Simulation summary

At the r2SCAN+rVV10 level, the 180° domain wall on (100) in polar orthorhombic (Pca21) Hf0.5Zr0.5O2 (with the tetragonal pattern kept and the polar layers in register, cations ordered in planes that alternate along c, at -1% biaxial strain across the polar axis) (remark: not checked against measurements; the cell's two walls differ) shows a wall energy of 273 mJ/m² and a barrier for the whole wall to move one step (with oxygen staying in its cation tetrahedron) of 89.8 mJ/m².

At the DFT-PBEsol level, an (010)-oriented 180° domain boundary in polar orthorhombic ZrO2, space group Pca2_1 (biaxially strained by +2% across the polar direction, tetragonal pattern kept, polar layers in register) (remark: not checked against measurements) shows a wall energy of 239 mJ/m² and a change in polarization across the wall (with oxygen staying in its cation tetrahedron) of 93.1 μC/cm².

At the LDA on r2SCAN+rVV10 geometries level, an (100)-oriented 180° domain boundary in polar orthorhombic HfO2, space group Pca2_1 (tetragonal mode keeps its sign, polar-layer registry maintained, lattice strain of -1.5% in a and 0% in b, normal to the polar direction) (remark: not checked against measurements) shows a wall energy of 256.8 mJ/m² and a barrier for the whole wall to move one step (with oxygen staying in its cation tetrahedron) of 101.0 mJ/m².

According to DFT-PBEsol, the (21-30) 180° domain wall in wurtzite SiC (IDB* with kinks 2.5 u.c. apart, migration step = shift of the existing kinks, +2% biaxial strain ⊥ c) (remark: not checked against measurements) has a wall energy of 480.6 mJ/m², a barrier for the whole wall to move one step of 325.5 mJ/m² and a change in polarization across the wall of 365.3 μC/cm².

At the r2SCAN on r2SCAN+rVV10 geometries level, the 180-degree domain wall lying in the (100) plane of tetragonal PbTi0.917Zr0.083O3 (single random configuration of 180 sites) (remark: not checked against measurements; the walls aren't all flat) shows a wall energy of 196 mJ/m² and a mean barrier for the wall to move one step, held flat of 106 mJ/m².

At the HSE06 on r2SCAN+rVV10 geometries level, the 180° domain wall on (21-30) in wurtzite Al0.954B0.046N (an IDB* with a kink every 2½ cells, whose step moves those kinks, one random arrangement of 216 sites) (remark: not checked against measurements) shows a wall energy of 248 mJ/m².

At the HSE06 on r2SCAN+rVV10 geometries level, the (11-20) 180° domain wall in wurtzite AlN (armchair inversion domain boundary, -4% biaxial strain perpendicular to the c axis) (remark: not checked against measurements) shows a wall energy of 347.6 mJ/m² and a barrier for the whole wall to move one step of 455.1 mJ/m².

At the r2SCAN+rVV10 level, the (10-10) 180° domain wall in wurtzite GaN (IDB* running along the zigzag direction) (remark: not checked against measurements) shows a wall energy of 342.5 mJ/m², a barrier for the whole wall to move one step of 555.9 mJ/m², a field that removes the barrier for the whole wall to move at 0 K of 28 MV/cm and a change in polarization across the wall of 268.4 μC/cm².